Ga4P2AsSb [P3m1], Se substituting for Sb, 1 in 4; PBE+D3 (remark: doubtful: it includes the strain energy of another functional's geometry); substitution energy: -0.68 eV
rhombohedral NaLi6Sc [No. 166], gallium-for-lithium substitution (GaLi) (next to 4 Li, 1 Na and 3 Sc), 1/24 substitution; DFT (PBEsol); density of states within about 0.4 eV of the Fermi level: 0.731 states/eV per atom
trigonal Zr2SSeTe2 [No. 156], bromine-for-tellurium substitution (BrTe) (site 1 of 2), 1/8 substitution; PBE+D3(BJ); density of states within about 0.4 eV of the Fermi level: 0.490 states/eV per atom
tetragonal Ag3Al4 [No. 139], gold-for-silver substitution (AuAg) (next to 12 Ag), 16.7% Au-doped; r²SCAN+rVV10 (remark: doubtful); density of states within about 0.4 eV of the Fermi level: 0.285 states/eV per atom